Within r2SCAN meta-GGA, In(Sb) in Y5Sb3 in P63/mcm (substitution level 1/12) is found to have a substitution energy of 1.29 eV.

Within PET-OMat-S (machine-learned potential), P(C) (next to 1 Mo and 3 Si) in MoWSi3C5 in R3m (substitution level 1/20) is found to have a substitution energy of 0.41 eV.

Within GGA-PBEsol, Ni(Fe) in Fe2YSiP in I4mm (substitution level 1/10) is found to have a substitution energy of -0.14 eV.

Within r2SCAN-L, Ge substituting for Mo in CaMoO4 in C2/c (1 in 4) (remark: doubtful: it includes the strain energy of another functional's geometry) is found to have a substitution energy of 6.26 eV.

Within HSE06 hybrid DFT, Nb substituting for Hf (next to 3 C and 3 N) in Hf2ZrC2N in P3m1 (1 in 8) is found to have a substitution energy of 1.28 eV.

Sn(Tl) in TlAgLi2Cl6 in R3 (substitution level 1/4) was studied in r2SCAN+D3(BJ)-ATM, where its substitution energy equals -0.57 eV.

Within GGA-PBEsol, S substituting for N (4-fold site) in Li3H3N2 in Pm (1 in 8) (remark: doubtful) is found to have a substitution energy of -0.65 eV.

Se(P) (next to 6 Ti) in Ti3HfAs2P2 in P3m1 (substitution level 1/8) was studied in PET-OMAD-S (machine-learned potential), where its substitution energy equals 0.51 eV.

Ru substituting for Mn in a sheet of Mn2NiO8 (1 in 6) was studied in r2SCAN meta-GGA, where its substitution energy equals 2.09 eV.

Ti(Hf) in InCuNiHf in F-43m (substitution level 1/8) was studied in MACE-MPA-0 (machine-learned potential), where its substitution energy equals 0.27 eV.

Within PET-OMat-S (machine-learned potential), Os(Fe) in Ga2Pt4FeMn in P4/mmm (substitution level 1/4) is found to have a substitution energy of 1.54 eV.

Bi(Si) (4-fold site) in AlNi4Y2Si3 in C222 (substitution level 1/9) was studied in r2SCAN meta-GGA, where its substitution energy equals 1.88 eV.

Zr(Ta) (site 1 of 2) in AlMoTa2N2 in P21/m (substitution level 1/8) was studied in r2SCAN meta-GGA, where its substitution energy equals -1.46 eV.

Pb substituting for Al (site 2 of 5) in La2AuAl7 in P4mm (1 in 28) was studied in DFT-LDA (remark: doubtful: it includes the strain energy of another functional's geometry), where its substitution energy equals 1.03 eV.

Within HSE06 hybrid DFT, a vanadium atom occupying a W lattice site in Mo5W2Ta in I4/mmm (substitution level 1/8) is found to have a substitution energy of -0.30 eV.

Hf substituting for Y in MgY2Sn9 in P4/mmm (1 in 4) was studied in GGA-PBEsol, where its substitution energy equals 1.83 eV.